Simulation summary

Hg3ZnS2Se2 [#35]; LDA; E_form: -0.4 eV per atom
LuSbO4 [#14]; LDA (remark: doubtful: it includes the strain energy of another functional's geometry); E_form: -2.7 eV per atom
Sr2LaYAg2Se6 [Cm]; AM05 (remark: doubtful: it includes the strain energy of another functional's geometry); E_form: -1.6 eV per atom
Ga4C3 (gallium carbide) [#166]; PBEsol; E_form: 0.5 eV per atom
ZnAu3 [Pm-3m]; PET-OMAD-S (machine-learned potential); E_form: -0.1 eV per atom
HgCP2 [P21/c]; PET-OMat-S (machine-learned potential) (remark: doubtful: it includes the strain energy of another functional's geometry); E_form: 0.6 eV per atom
Zr3InN [Pmmm]; r2SCAN; E_form: -1.0 eV per atom
Ag-Ni-Al compound Ag2NiAl3 [#123]; PBEsol; E_form: -0.3 eV per atom
Ca3BiBrCl2 [#123]; HSE06; E_form: -1.9 eV per atom
AlNb2C2 (aluminum niobium carbide) [#71]; MACE-MPA-0 (machine-learned potential); E_form: -0.2 eV per atom
CaSnTe2 (calcium tin telluride) [#166]; PBEsol; E_form: -0.9 eV per atom
MgTiCuIn [P4mm]; r2SCAN; E_form: -0.1 eV per atom
Hf3Se2S3Te [#1]; rVV10; E_form: -1.4 eV per atom
Cu-Zn compound Cu3Zn5 [#65]; MACE-MPA-0 (machine-learned potential); E_form: -0.1 eV per atom
Hf4ZnC2P [#187]; MS0; E_form: -0.8 eV per atom
CaPd2Sb (calcium palladium antimonide) [#166]; PBEsol; E_form: -0.7 eV per atom
Ni-Rh-Co compound NiRhCo8 [#83]; PBEsol; E_form: 0.0 eV per atom
HfWO4 (hafnium tungsten oxide) [#65]; RPA@r2SCAN; E_form: -2.6 eV per atom
ordered PbGe0.75Sn0.25 [#8]; r2SCAN; E_form: 0.3 eV per atom
Hf-Rh-Pt-In compound HfRhPtIn [#119]; PET-OMat-S (machine-learned potential); E_form: -0.8 eV per atom
Zr3Pd [Pm-3n]; PET-OMat-S (machine-learned potential); E_form: -0.3 eV per atom
LiGeP [R3m]; PBEsol; E_form: -0.3 eV per atom
Zr2VC3 (zirconium vanadium carbide) [#71]; PBEsol; E_form: -0.7 eV per atom
In3AlSb2As2 [#160]; HSE06; E_form: -0.3 eV per atom
AgInSTe [Cc]; HSE06; E_form: -0.5 eV per atom
ZrPd3B (zirconium palladium boride) [#221]; r2SCAN; E_form: -0.3 eV per atom
Mg3SnTe4 [P4/mmm]; HSE06; E_form: -0.8 eV per atom
HfRu3N4 (hafnium ruthenium nitride) [#221]; r2SCAN+D3(BJ); E_form: -0.1 eV per atom
Na2CaSnBr6 (sodium calcium tin bromide) [#146]; r2SCAN; E_form: -1.8 eV per atom
W-Ru-Ag compound WRuAg2 [#119]; PET-OMat-S (machine-learned potential); E_form: 0.6 eV per atom
Pd-Cu-Zn compound Pd2CuZn6 [#189]; HSE06 (remark: doubtful: it includes the strain energy of another functional's geometry); E_form: -0.3 eV per atom
Al3AsSb2 [#156]; PBEsol; E_form: -0.2 eV per atom